First-principles data

Compound, Symmetry, Case, Method, Result
tetragonal Al₁₆Si₈Se₇S, "I4̄, tetragonal", -, r²SCANh, calculated band gap 1.9 eV
TlCdI3, Pnma, -, DFT (r2SCAN), net magnetization 0.0 Bohr magnetons per atom
monoclinic ZnSO₄·H₂O, "C2/c, monoclinic", -, r²SCAN+rVV10, shear modulus G 26 GPa; Young's modulus of elasticity 69 GPa
Pr2PdO4, Cmce, "neutral O vacancy, O-rich", DFT (r2SCAN), defect formation energy 1.4 eV
monoclinic Ca₆Al₂O, "C2/m, monoclinic", (111̄)-oriented surface, r²SCAN+rVV10, surface energy per unit area 0.8 J/m²
tetragonal MgZnSn₂As₄, "I4̄, tetragonal", -, r²SCAN+rVV10, volume per atom 26 Å³/atom
monoclinic Sc₅Ru, "C2/m, monoclinic", -, r²SCAN+rVV10, net magnetization 0.0 Bohr magnetons per atom
trigonal Zr₈Ga₄CN₃, "P3̄m1, trigonal", -, DFT (r2SCAN), density 6.76 g cm⁻³; E_compound − E_competing phases 74 meV atom⁻¹; atomization energy per atom 6.08 eV/atom; DOS at the Fermi level 0.32 per eV per atom